First-principles data

| compound | space group | method | result |
|---|---|---|---|
| Co5Pd3 | I4/mmm | PET-OMat-S (machine-learned potential) | elastic tensor component C44 108.9 GPa; νH 0.283 |
| ZrRh6Ge4 | P-6m2 | MACE-MPA-0 (machine-learned potential) | elastic tensor component C44 88.34 GPa; νH 0.337 |
| H2HfTe | R3m | SevenNet-l3i5 (machine-learned potential) | elastic tensor component C44 41.61 GPa; νH 0.323; polycrystalline longitudinal elastic wave velocity vl 3.679 km s⁻¹; polycrystalline transverse sound velocity 1.883 km s⁻¹; Debye temperature ΘD from the average sound velocity 256.4 K |
| MnZn4Zr | F-43m | DFT (LDA) | elastic tensor component C44 79.65 GPa; maximum site-projected spin moment 1.695 μB; magnetocrystalline anisotropy energy (positive for an easy axis) 0.000 meV atom⁻¹; E_MCA/V (easy axis positive) 0.000 MJ/m³; local orbital moment on the most magnetic species 0.025 μB; νH 0.267 |
| Ba2I2MgS2 | I4/mmm | MACE-MPA-0 (machine-learned potential) | elastic tensor component C44 12.82 GPa; νH 0.274; polycrystalline longitudinal elastic wave velocity vl 3.621 km s⁻¹; polycrystalline transverse sound velocity 2.021 km s⁻¹; Debye temperature ΘD from the average sound velocity 209.6 K |
| ordered AlAs0.6Sb0.4 | R3m | PET-MAD-S 1.6 (machine-learned potential) | elastic tensor component C44 30.64 GPa; νH 0.262; estimated Vickers hardness (empirical correlation) 5.072 GPa; polycrystalline longitudinal elastic wave velocity vl 5.150 km s⁻¹; polycrystalline transverse sound velocity 2.924 km s⁻¹; Debye temperature ΘD from the average sound velocity 328.8 K |
| BiK2Na | P63/mmc | PET-OMAD-S (machine-learned potential) | elastic tensor component C44 7.14 GPa; νH 0.225; polycrystalline longitudinal elastic wave velocity vl 2.696 km s⁻¹; polycrystalline transverse sound velocity 1.606 km s⁻¹; Debye temperature ΘD from the average sound velocity 156.6 K |
| BaGeLi2O4 | I-42m | SevenNet-0 (machine-learned potential) | elastic tensor component C44 30.47 GPa; νH 0.301; polycrystalline longitudinal elastic wave velocity vl 5.134 km s⁻¹; polycrystalline transverse sound velocity 2.739 km s⁻¹; Debye temperature ΘD from the average sound velocity 382.1 K |
| ordered Hf0.75Ti0.25Mo2 | P-4m2 | PET-OMat-S (machine-learned potential) | elastic tensor component C44 68.14 GPa; ω_max(Γ) of the simulation cell 345.6 cm⁻¹; νH 0.362; polycrystalline longitudinal elastic wave velocity vl 5.127 km s⁻¹; polycrystalline transverse sound velocity 2.384 km s⁻¹; Debye temperature ΘD from the average sound velocity 306.2 K |
| Fe2RhAu | I4/mmm | PET-OMat-S (machine-learned potential) | elastic tensor component C44 93.71 GPa; νH 0.279; polycrystalline longitudinal elastic wave velocity vl 4.550 km s⁻¹; polycrystalline transverse sound velocity 2.519 km s⁻¹; Debye temperature ΘD from the average sound velocity 346.0 K |
| SnGe2SSe2 | P3m1 | PET-OMat-S (machine-learned potential) | elastic tensor component C44 25.89 GPa; νH 0.255 |
| RbKMg2Sb2 | P4mm | DFT (PBEsol) | elastic tensor component C44 10.32 GPa; νH 0.243; polycrystalline longitudinal elastic wave velocity vl 3.432 km s⁻¹; polycrystalline transverse sound velocity 1.999 km s⁻¹; Debye temperature ΘD from the average sound velocity 207.2 K |